First-principles data

[the study of adsorption in HSE06+D4 (starting from r²SCAN's structures)] Nb4MoTe4 (I4/m), (110) surface, slab: large (remark: at this coverage): adsorption energy of H by HSE06+D4 = 0.50 eV, adsorption energy of OH by HSE06+D4 = -0.34 eV, adsorption energy of H less that of OH by HSE06+D4 = 0.85 eV
[DFT-r2SCAN] BiVO5 (No. 15): density = 5.13 g/cm³, energy above competing phases = 203 meV/atom, cohesive energy = 4.64 eV/atom